DFT results

Formula  System  Functional  Remark  E_rel (refs. bulk P42/mnm rutile and free H2O, 0 K) [meV per cation]
substrate-free TiO2 film (tetragonal rutile, P42/mnm) with (100) orientation and 6 layers of cations  2×2 in-plane cell, uptake of 5 H2O per face per 54 Å²  one-shot HSE06 on r2SCAN+rVV10 orbitals and geometries  not checked against measurements; these methods wrongly put other TiO2 phases below rutile  -96.5